DFT results

| Formula | Symmetry | Case | Functional | Remark | Result |
|---|---|---|---|---|---|
| hydroxylated wurtzite ZnO(0001), with 5.6 bridging OH per nm² | - | C atom (bonded to 2 H, O and C) of intact adsorbed EtOH, coverage 0.92 per nm² | HSE06 ΔSCF on r2SCAN+rVV10 geometries | not checked against measurements; the slab has an unscreened polarization field; at best metastable, as a reacted form is lower; a bond of the surface opens | core-level C 1s binding-energy shift (relative to C bonded to 2 H, O and C in gaseous EtOH) -2.26 eV |
| bare Ir(111) | - | C atom (bonded to 2 O and C) of intact adsorbed EtCOOH, coverage 0.98 per nm² | r2SCAN ΔSCF on r2SCAN+rVV10 geometries | not checked against measurements | C 1s CLS (reference: C bonded to 2 O and C in gas-phase C2H5CO2H, work function φ of the adsorbate-free surface added) -1.79 eV; initial-state part of the C 1s shift (relative to C bonded to 2 O and C in gaseous EtCOOH, after adding the adsorbate-free surface's work function) 1.91 eV; final-state (screening) part of the C 1s shift (relative to C bonded to 2 O and C in gaseous EtCOOH, after adding the adsorbate-free surface's work function) -3.70 eV |
| amorphous SiO2 with 4.1 OH per nm² | - | C atom (in C4H11O3Si; bonded to 3 H and C; one of 2 alike) of the adsorbed product of the step O-Si(OEt)3* + H2O → O-Si(OH)(OEt)2* + EtOH (earlier: Si(OEt)4 binds at O-H and loses OEt as EtOH), coverage 0.69 per nm² | HSE06 ΔSCF on r2SCAN+rVV10 geometries | not checked against measurements; one small patch, and a learned potential made the glass; the surface is metastable, as it has a lower form; the product may have lower forms | core-level C 1s binding-energy shift (relative to C bonded to 3 H and C in gaseous Si(OEt)4) 0.08 eV |
| F-terminated Si(100)-(2×1) (one F per dimer atom) | - | C atom (in C2H6Ga; bonded to 3 H and Ga; one of 2 alike) of reacted GaMe3 (split into C2H6Ga (on Si) and CH3 (on Si)), θ = 0.85 nm⁻² | PBEsol ΔSCF on r2SCAN+rVV10 geometries | not checked against measurements; other products may be lower | C 1s core-level shift relative to C bonded to 3 H and Ga in gas-phase GaMe3 -0.30 eV |
| SiO2 on polar 4H-SiC surfaces | - | C atom (bonded to 1 C at 1.48 Å and 4 Si at 1.70 to 2.06 Å; 2.4 Å from the defect's centre; 4.0 Å into the 4H-SiC from the interface at the C face (000-1) of 4H-SiC) at interstitial C (charge -2; 5.9 Å into the 4H-SiC from the interface at the C face (000-1) of 4H-SiC) in a stack | PBEsol ΔSCF on HSE06 geometries | atoms' shifts narrowly missed their lab check; one small model of the interface; includes a wider rearrangement of the stack; atoms move off their sites | C 1s CLS vs. the mean BE inside defect-free 4H-SiC -2.16 eV; initial-state contribution to the C 1s core-level shift relative to the mean line position inside defect-free 4H-SiC -1.96 eV; C 1s final-state shift with respect to the mean line in the interior of pristine 4H-SiC -0.20 eV |
| amorphous Al2O3 with 7.2 OH per nm² | - | C atom (bonded to 3 H and N) of intact adsorbed MeNH2, coverage 0.90 per nm² | PBEsol ΔSCF on r2SCAN+rVV10 geometries | not checked against measurements; one small patch, and a learned potential made the glass; the surface is metastable, as it has a lower form | core-level C 1s binding-energy shift (relative to C bonded to 3 H and N in gaseous MeNH2) 0.08 eV |
| hydroxylated (001) surface of monoclinic HfO2 with 7.6 bridging OH groups per nm² | - | C atom (in C6H16HfN2; bonded to 2 H, N and C; one of 2 alike) of the adsorbed product of the step O-H* + O-Hf(NEtMe)3* → (O)2Hf(NEtMe)2* + HNEtMe (earlier: Hf(NEtMe)4 binds at O-H and loses NEtMe as HNEtMe), θ = 0.95 nm⁻² | r2SCAN ΔSCF on r2SCAN+rVV10 geometries | not checked against measurements; the product may have lower forms | ΔBE(C 1s) vs. gas-phase TEMAHf (reference C bonded to 2 H, N and C) -0.09 eV; initial-state part of the C 1s shift (relative to C bonded to 2 H, N and C in gaseous Hf(NEtMe)4) 0.65 eV; final-state (screening) part of the C 1s shift (relative to C bonded to 2 H, N and C in gaseous Hf(NEtMe)4) -0.74 eV |
| bare Mo(110) | - | C atom (in CO; bonded to O, and to 3 Mo of the surface) of the adsorbed product of the step Ru(dmbd)(CO)3 → Ru(dmbd)(CO)2* + CO* (dmbd = 2,3-dimethylbutadiene), coverage 0.89 per nm² | RPBE ΔSCF on r2SCAN+rVV10 geometries | not checked against measurements; the product may have lower forms | C 1s core-level shift (CLS), vacuum-referenced by adding the adsorbate-free surface's work function, from the C with bonded neighbors O and Ru in gaseous Ru(dmbd)(CO)3 -3.76 eV |
| 4H-SiC | P63mc | B on Si's site next to O on C's site, 4H polytype, charge +1, on the Si site with 4 C at 1.88 to 1.89 Å and the C site with 4 Si at 1.88 to 1.90 Å, atom: C with 1 B at 1.63 Å and 3 Si at 1.91 to 1.92 Å, 1.6 Å from the defect | r2SCAN ΔSCF | such values missed their lab check | C 1s binding energy shift with respect to the corresponding site in the pristine bulk 0.51 eV; C 1s XPS chemical shift vs. the mean of all carbon sites in the defect-free crystal 0.49 eV; initial-state component of the carbon 1s XPS chemical shift, referenced to the same crystallographic site in the defect-free host 0.53 eV; final-state contribution to the C 1s core-level shift relative to the same site in the perfect crystal -0.02 eV |
| clean (001) face of TiSi2 in the C54 structure | - | C atom (in C2H6NSn; bonded to 3 H and N) of reacted Sn(NMe2)4 (split into C2H6NSn (on Si and Ti), 2 × C2H6N (on Ti) and C2H6N (on Si)), θ = 0.64 nm⁻² | PBEsol ΔSCF on r2SCAN+rVV10 geometries | not checked against measurements; the thin slab distorts; the surface is metastable, as it has a lower form; other products may be lower; the hole is probably overscreened in this small cell; a charge-transfer final state, so the main line may lie higher | C 1s binding energy shift with respect to C bound to 3 H and one N in gas-phase TDMASn after adding the work function of the adsorbate-free surface -1.12 eV |
| (0001)-oriented β-Si3N4 with surface concentrations of 6.0 × 10¹⁴ NH2/cm² and 6.0 × 10¹⁴ NH/cm² | - | C atom (bonded to 3 H and C; one of 8 alike) of intact adsorbed Hf(OiPr)4, θ = 0.67 nm⁻² | HSE06 ΔSCF on r2SCAN+rVV10 geometries | not checked against measurements | core-level C 1s binding-energy shift (relative to C bonded to 3 H and C in gaseous Hf(OiPr)4) -0.99 eV |
| bare (0001)-oriented cobalt surface | - | C atom (bonded to 3 H and C; one of 2 alike) of intact adsorbed acetylacetone (enol), θ = 1.19 nm⁻² | RPBE ΔSCF on r2SCAN+rVV10 geometries | not checked against measurements | core-level C 1s binding-energy shift (relative to C bonded to 3 H and C in gaseous Hacac, 1.49 Å from its heavy neighbour, after adding the adsorbate-free surface's work function) -1.76 eV |
| bare Ru(0001) | - | C atom (bonded to 3 H and C; one of 3 alike) of intact adsorbed tBuNH2, coverage 0.99 per nm² | PBEsol ΔSCF on r2SCAN+rVV10 geometries | not checked against measurements | core-level C 1s binding-energy shift (relative to C bonded to 3 H and C in gaseous tBuNH2, after adding the adsorbate-free surface's work function) -0.67 eV |
| clean (110)-oriented RuAl surface | - | C atom (bonded to H and 2 C, and to Ru of the surface; one of 2 alike) of intact adsorbed Pt(MeCp)Me3, θ = 1.00 nm⁻² | r2SCAN ΔSCF on r2SCAN+rVV10 geometries | not checked against measurements; partly dissociated, with a bond stretched by over 18%; at best metastable, as a reacted form is lower | core-level C 1s binding-energy shift (relative to C bonded to H, 2 C and Pt in gaseous Pt(MeCp)Me3, 1.41, 1.43 and 2.33 Å from its heavy neighbours, after adding the adsorbate-free surface's work function) -1.77 eV; initial-state part of the C 1s shift (relative to C bonded to H, 2 C and Pt in gaseous Pt(MeCp)Me3, 1.41, 1.43 and 2.33 Å from its heavy neighbours, after adding the adsorbate-free surface's work function) 0.62 eV; final-state (screening) part of the C 1s shift (relative to C bonded to H, 2 C and Pt in gaseous Pt(MeCp)Me3, 1.41, 1.43 and 2.33 Å from its heavy neighbours, after adding the adsorbate-free surface's work function) -2.39 eV |
| monoclinic O2Zr | - | C–H complex (C_O–H_i), charge -1, on the O site with 4 Zr at 2.15 to 2.27 Å, atom: C with 1 H at 1.10 Å, 4 Zr at 2.19 to 2.26 Å and 5 O at 2.67 to 2.80 Å, part of the defect | HSE06 ΔSCF on r2SCAN geometries | such values missed their lab check | C 1s XPS chemical shift vs. interstitial C (q = +4) -11.39 eV |
| pristine (010) facet of Pnma NiSi (smallest lattice constant b) | - | C atom (bonded to 2 C and N; one of 2 alike) of intact adsorbed benzotriazole, θ = 0.89 nm⁻² | RPBE ΔSCF on r2SCAN+rVV10 geometries | not checked against measurements; the thin slab distorts; the surface is metastable, as it has a lower form | core-level C 1s binding-energy shift (relative to C bonded to N and 2 C in gaseous benzotriazole, 1.38, 1.40 and 1.41 Å from its heavy neighbours, after adding the adsorbate-free surface's work function) -1.03 eV |
| clean (110)-oriented NiAl surface | - | C atom (bonded to H and 2 C; one of 5 alike) of intact adsorbed aniline, θ = 1.08 nm⁻² | PBEsol ΔSCF on r2SCAN+rVV10 geometries | not checked against measurements | C 1s binding energy shift vs. gaseous aniline (reference C bonded to H and 2 C, bond lengths to non-H atoms 1.39 and 1.39 Å) after adding the work function of the surface without the adsorbate -0.64 eV |
| hydroxylated cubic bixbyite In2O3(111) (3.4 bridging OH/nm²) | - | C atom (in C6H6N; bonded to H and 2 C; one of 5 alike) of the adsorbed product of the step OH* + aniline → NHPh* + H2O, θ = 0.56 nm⁻² | r2SCAN ΔSCF on r2SCAN+rVV10 geometries | not checked against measurements; the product may have lower forms | core-level C 1s binding-energy shift (relative to C bonded to H and 2 C in gaseous aniline, 1.39 and 1.40 Å from its heavy neighbours) -1.32 eV; initial-state part of the C 1s shift (relative to C bonded to H and 2 C in gaseous aniline, 1.39 and 1.40 Å from its heavy neighbours) 0.15 eV; final-state (screening) part of the C 1s shift (relative to C bonded to H and 2 C in gaseous aniline, 1.39 and 1.40 Å from its heavy neighbours) -1.47 eV |
| amorphous Si2N2O with 1.7 NH2, 3.4 OH and 3.4 NH per nm² | - | C atom (in C2H4O; bonded to H, O and C, and to N of the surface) of reacted MeCHO (turned into C2H6NO (with NH2 from the slab, on Si)), θ = 0.85 nm⁻² | HSE06 ΔSCF on r2SCAN+rVV10 geometries | not checked against measurements; one small patch, and a learned potential made the glass; the surface is metastable, as it has a lower form; other products may be lower | core-level C 1s binding-energy shift (relative to C bonded to H, O and C in gaseous MeCHO) -1.55 eV |
| clean (10-10)-oriented AlN surface | - | C atom (bonded to 3 H and Si; one of 3 alike) of intact adsorbed SiMe3(NMe2), θ = 1.08 nm⁻² | r2SCAN ΔSCF on r2SCAN+rVV10 geometries | not checked against measurements; at best metastable, as a reacted form is lower | C 1s binding energy shift vs. C bound to 3 H and Si in gas-phase DMATMS -0.54 eV; initial-state term of the carbon 1s core-level shift (CLS), taking carbon bonded to 3 H and Si in an isolated (CH₃)₃SiN(CH₃)₂ molecule as zero 0.74 eV; final-state (relaxation) part of the C 1s binding-energy shift vs C bound to 3 H and one Si in gaseous (dimethylamino)trimethylsilane -1.28 eV |
| clean CoSi2(111) surface with Si–Co–Si trilayer termination | - | C atom (bonded to H, 2 C and Pt; one of 3 alike) of intact adsorbed Pt(MeCp)Me3, θ = 0.91 nm⁻² | PBEsol ΔSCF on r2SCAN+rVV10 geometries | not checked against measurements | core-level C 1s binding-energy shift (relative to C bonded to H, 2 C and Pt in gaseous Pt(MeCp)Me3, 1.43, 1.43 and 2.33 Å from its heavy neighbours, after adding the adsorbate-free surface's work function) -0.21 eV |
| β-Ga2O3 | No. 12 | C on the O site (C_O), charge -2, on the O site with 4 Ga at 1.87 to 2.07 Å, atom: C with 4 Ga at 1.86 to 1.95 Å, part of the defect | HSE06 ΔSCF on r2SCAN geometries | such values missed their lab check | C 1s XPS chemical shift vs. interstitial C (q = +4) -12.59 eV |
| bare (110)-oriented tantalum surface | - | C atom (in C8H10O2Ru; bonded to 3 H and C; one of 2 alike) of the adsorbed product of the step Ru(dmbd)(CO)3 → Ru(dmbd)(CO)2* + CO* (dmbd = 2,3-dimethylbutadiene), θ = 0.81 nm⁻² | RPBE ΔSCF on r2SCAN+rVV10 geometries | not checked against measurements; the product may have lower forms; a charge-transfer final state, so the main line may lie higher | core-level C 1s binding-energy shift (relative to C bonded to 3 H and C in gaseous Ru(dmbd)(CO)3, after adding the adsorbate-free surface's work function) -1.06 eV |